formula; space group; system; functional; remark; result
K3Na2Br5; I4/mmm; on the lattice of K3In2Br5; DFT (r2SCAN); -; harmonic average of the effective mass of holes over crystal directions 1.741 mₑ
wurtzite ZnS; P63mc; +3% biaxial strain in the (11-20) plane, other dimensions held; CHGNet 0.3.0 (machine-learned potential); -; "E_strained − E_unstrained 17.31 meV atom⁻¹; mean in-plane stress (negative in compression) 4.480 GPa"
BPbTm3; Pm-3m, cubic; -; DFT (PBEsol); -; net spin moment 0.95 μB/atom
HfTa2VO8; C222; at 12 GPa; DFT-LDA; -; computed band-gap energy 0.00 eV
AgMoRu5W; Amm2, orthorhombic; -; DFT (r2SCAN); -; cell volume per atom 14.4 A^3/atom
Hg2SSnTe2; P3m1, trigonal; -; PET-MAD-S 1.6 (machine-learned potential); without LO-TO splitting; highest-frequency Γ mode without LO–TO splitting 204 cm^-1
NSbSe; P2_1/c, monoclinic; biaxially strained by +1% in the (001) plane; optB88-vdW; doubtful; conduction-band effective mass 0.69 mₑ
As2PTe3; P-3m1; -; DFT-LDA; -; computed band-gap energy 0.00 eV
ScGeSbSe4; R3m; -; vdW-DF-C09; -; cell volume per atom 24.9 A^3/atom
Hf6MoCu; Pmmm; -; DFT-LDA; -; DOS within ~0.2 eV of E_F 1.063 states/eV per atom
N3Y4; R-3m, rhombohedral; at 16 GPa; WC; doubtful: the average over energy may be far from the value at the Fermi level itself, and can even change the other way; DOS within ~0.2 eV of E_F 0.217 states/eV per atom
BaCa2NP; P4/mmm, tetragonal; at 4.5 GPa; HSE12s; -; computed band-gap energy 0.44 eV